DFT results

formula & space group & method & real dielectric function ε1(633 nm) & imaginary part of the dielectric function at 633 nm \\
\hline
Ca2CuBe2P3 & P63/mmc & DFT (r2SCAN) & 16 & 1.1 \\
MgZrAu & P-62m & DFT (r2SCAN) & -9.0 & 20 \\
CeNi9Si4 & I4/mcm & DFT (r2SCAN) & -3.2 & 15 \\
Ac4SiS3 & I4/mmm & r2SCAN+rVV10 & 0.75 & 5.7 \\
SrCu2InS4 & I-42m & DFT (r2SCAN) & 6.9 & 2.8 \\
LaNi2P4 & I4/mmm & DFT (r2SCAN) & 6.3 & 17 \\
AuGaSn & P-1 & DFT (r2SCAN) & -14 & 36 \\
Sr2YS3 & P-3m1 & DFT (r2SCAN) & 0.16 & 0.96 \\